anatase-type SnO2 (#141), (1 0 0) surface plane, 8.0 Å film by DFT (LDA) => surface energy γ 1.21 J m-2
ScAl2Ga3As6 (#157), Ti on the Al site (Ti(Al)), 1 in 6 by DFT (r2SCAN) (remark: doubtful: it includes the strain energy of another functional's geometry) => substitution energy E_sub 0.83 eV